r2SCAN+rVV10 gives La–Al co-doped polar o-phase Hf0.5Zr0.5O2 (Pca2_1) with La on 3.12% and Al on 3.12% of cation sites, compensated by vacancies on 1.56% of O sites (stress-free, one quasi-random Hf15Zr15LaAlO63 cell, single domain, axis 1 the long one and 3 along the polarization as counted from fluorite) (remark: not checked against measurements) a C44 of 90 GPa, a C55 of 88 GPa and a C66 of 121 GPa.
DFT-PBEsol predicts that orthorhombic Pca2_1 ZrO2 doped with Sn on 6.25% of the cation sites, with uncompensated vacancies on 1.56% of the O sites (stress-free, one quasi-random Zr30Sn2O63 cell, single domain, axis 1 the long one and 3 along the polarization as counted from fluorite) (remark: not checked against measurements) has a C44 of 77 GPa, a C55 of 75 GPa and a C66 of 108 GPa.
r2SCAN+rVV10 gives polar orthorhombic (Pca21) HfO2 with Ce on 6.25% of the cation sites ((111) film at +1% biaxial strain, one quasi-random Hf30Ce2O64 cell, single domain, axis 1 the long one and 3 along the polarization as counted from fluorite) (remark: not checked against measurements) a C44 of 92 GPa, a C55 of 85 GPa and a C66 of 126 GPa.
DFT (r2SCAN) predicts that polar o-Hf0.5Zr0.5O2 with 12.5% of the cations replaced by Ce ((111) film at +2% biaxial strain, one quasi-random Hf14Zr14Ce4O64 cell, single domain, axis 1 the long one and 3 along the polarization as counted from fluorite) (remark: not checked against measurements) has a C44 of 77 GPa, a C55 of 53 GPa and a C66 of 92 GPa.
r2SCAN+rVV10 gives polar orthorhombic (Pca21) HfO2 with Lu on 6.25% of the cation sites and Ta on 6.25% of the cation sites (stress-free, one quasi-random Hf28Lu2Ta2O64 cell, single domain, axis 1 the long one and 3 along the polarization as counted from fluorite) (remark: not checked against measurements) a C44 of 97 GPa, a C55 of 97 GPa and a C66 of 139 GPa.
DFT (LDA) predicts that polar orthorhombic (Pca21) HfO2 with Mg on 3.12% of the cation sites and compensating vacancies on 1.56% of the O sites ((001) film at 0% biaxial strain, one quasi-random Hf31MgO63 cell, single domain, axis 1 the long one and 3 along the polarization as counted from fluorite) (remark: not checked against measurements) has a C44 of 90 GPa, a C55 of 92 GPa and a C66 of 132 GPa.
r2SCAN+rVV10 predicts that polar o-Hf0.5Zr0.5O2 with 6.25% of the cations replaced by Si (stress-free, one quasi-random Hf15Zr15Si2O64 cell, single domain, axis 1 the long one and 3 along the polarization as counted from fluorite) (remark: not checked against measurements) has a C44 of 81 GPa, a C55 of 30 GPa and a C66 of 95 GPa.
DFT (r2SCAN) predicts that polar orthorhombic (Pca21) ZrO2 with Al on 12.5% of the cation sites and Ta on 12.5% of the cation sites (stress-free, one quasi-random Zr24Al4Ta4O64 cell, single domain, axis 1 the long one and 3 along the polarization as counted from fluorite) (remark: not checked against measurements) has a C44 of 70 GPa, a C55 of 34 GPa and a C66 of 77 GPa.
DFT (r2SCAN) predicts that o-HfO2 (Pca2₁, polar) with 3.12% of O sites vacant and uncompensated ((001) film at -2% biaxial strain, Hf32O62 cell, single domain, axis 1 the long one and 3 along the polarization as counted from fluorite) (remark: not checked against measurements) has a C44 of 100 GPa, a C55 of 105 GPa and a C66 of 155 GPa.
DFT (r2SCAN) gives polar orthorhombic (Pca21) Hf0.5Zr0.5O2 with Gd on 6.25% of the cation sites, Ce on 3.12% of the cation sites and compensating vacancies on 1.56% of the O sites (stress-free, one quasi-random Zr15Hf14Gd2CeO63 cell, single domain, axis 1 the long one and 3 along the polarization as counted from fluorite) (remark: not checked against measurements) a C44 of 82 GPa, a C55 of 74 GPa and a C66 of 108 GPa.
DFT (r2SCAN) predicts that Al-doped polar orthorhombic ZrO2 (Pca2₁) with Al on 6.25% of cation sites and charge-compensating vacancies on 1.56% of O sites ((001) film at -3% biaxial strain, one quasi-random Zr30Al2O63 cell, single domain, axis 1 the long one and 3 along the polarization as counted from fluorite) (remark: not checked against measurements) has a C44 of 70 GPa, a C55 of 72 GPa and a C66 of 118 GPa.
r2SCAN+rVV10 predicts that polar orthorhombic (Pca21) ZrO2 with Ga on 12.5% of the cation sites and Ta on 12.5% of the cation sites (stress-free, one quasi-random Zr24Ga4Ta4O64 cell, single domain, axis 1 the long one and 3 along the polarization as counted from fluorite) (remark: not checked against measurements; linear only in small strains) has a C44 of 66 GPa, a C55 of 54 GPa and a C66 of 92 GPa.
DFT (LDA) gives Ba-doped polar orthorhombic ZrO2 (Pca2₁) with Ba on 3.12% of cation sites and charge-compensating vacancies on 1.56% of O sites ((001) film at -3% biaxial strain, one quasi-random Zr31BaO63 cell, single domain, axis 1 the long one and 3 along the polarization as counted from fluorite) (remark: not checked against measurements) a C44 of 87 GPa, a C55 of 97 GPa and a C66 of 138 GPa.
DFT-PBEsol gives Ba-doped polar orthorhombic HfO2 (Pca2₁) with Ba on 3.12% of cation sites and charge-compensating vacancies on 1.56% of O sites ((111) film at -3% biaxial strain, one quasi-random Hf31BaO63 cell, single domain, axis 1 the long one and 3 along the polarization as counted from fluorite) (remark: not checked against measurements) a C44 of 90 GPa, a C55 of 96 GPa and a C66 of 129 GPa.
hybrid DFT (HSE06) gives polar orthorhombic (Pca21) Hf0.5Zr0.5O2 with Al on 3.12% of the cation sites and Ta on 3.12% of the cation sites (stress-free, one quasi-random Hf15Zr15AlTaO64 cell, single domain, axis 1 the long one and 3 along the polarization as counted from fluorite) (remark: not checked against measurements) a C44 of 90 GPa, a C55 of 79 GPa and a C66 of 121 GPa.
DFT (LDA) gives Y-doped polar orthorhombic Hf0.5Zr0.5O2 (Pca2₁) with Y on 12.5% of cation sites and charge-compensating vacancies on 3.12% of O sites ((001) film at +2% biaxial strain, one quasi-random Hf14Zr14Y4O62 cell, single domain, axis 1 the long one and 3 along the polarization as counted from fluorite) (remark: not checked against measurements) a C44 of 73 GPa, a C55 of 59 GPa and a C66 of 91 GPa.
DFT-PBEsol gives Be-doped polar orthorhombic HfO2 (Pca2₁) with Be on 6.25% of cation sites and charge-compensating vacancies on 3.12% of O sites (stress-free, one quasi-random Hf30Be2O62 cell, single domain, axis 1 the long one and 3 along the polarization as counted from fluorite) (remark: not checked against measurements) a C44 of 76 GPa, a C55 of 69 GPa and a C66 of 101 GPa.
hybrid DFT (HSE06) gives polar orthorhombic (Pca21) Hf0.5Zr0.5O2 with In on 6.25% of the cation sites and Ta on 6.25% of the cation sites (stress-free, one quasi-random Hf14Zr14In2Ta2O64 cell, single domain, axis 1 the long one and 3 along the polarization as counted from fluorite) (remark: not checked against measurements) a C44 of 92 GPa, a C55 of 82 GPa and a C66 of 123 GPa.
DFT (LDA) gives polar o-Hf0.5Zr0.5O2 with 6.25% of the cations replaced by Ti ((111) film at 0% biaxial strain, one quasi-random Hf15Zr15Ti2O64 cell, single domain, axis 1 the long one and 3 along the polarization as counted from fluorite) (remark: not checked against measurements) a C44 of 89 GPa, a C55 of 93 GPa and a C66 of 135 GPa.
DFT-PBEsol gives B-doped polar orthorhombic ZrO2 (Pca2₁) with B on 12.5% of cation sites and charge-compensating vacancies on 3.12% of O sites (stress-free, one quasi-random Zr28B4O62 cell, single domain, axis 1 the long one and 3 along the polarization as counted from fluorite) (remark: not checked against measurements; the polar phase is strongly distorted) a C44 of 55 GPa, a C55 of 56 GPa and a C66 of 62 GPa.
DFT-PBEsol predicts that Pca2₁ HfO2 with 12.5% Ta on cation sites and 6.25% N on anion sites (stress-free, one quasi-random Hf28Ta4O60N4 cell, single domain, axis 1 the long one and 3 along the polarization as counted from fluorite) (remark: not checked against measurements) has a C44 of 90 GPa, a C55 of 93 GPa and a C66 of 133 GPa.
r2SCAN+rVV10 predicts that La–Si co-doped polar o-phase ZrO2 (Pca2_1) with La on 6.25% and Si on 3.12% of cation sites, compensated by vacancies on 1.56% of O sites (stress-free, one quasi-random Zr29La2SiO63 cell, single domain, axis 1 the long one and 3 along the polarization as counted from fluorite) (remark: not checked against measurements) has a C44 of 33 GPa, a C55 of 52 GPa and a C66 of 66 GPa.
DFT-PBEsol predicts that polar orthorhombic (Pca21) ZrO2 with Al on 3.12% of the cation sites and Ta on 3.12% of the cation sites (stress-free, one quasi-random Zr30AlTaO64 cell, single domain, axis 1 the long one and 3 along the polarization as counted from fluorite) (remark: not checked against measurements) has a C44 of 79 GPa, a C55 of 79 GPa and a C66 of 114 GPa.
DFT (LDA) predicts that layer-doped Pca21 HfO2 (Y cation fraction 6.25%, adjacent cation planes parallel to the ab plane filled in succession, charge compensated by vacancies on 1.56% of the O sublattice) (stress-free, Hf30Y2O63 cell, single domain, axis 1 the long one and 3 along the polarization as counted from fluorite) (remark: not checked against measurements) has a C44 of 89 GPa, a C55 of 91 GPa and a C66 of 130 GPa.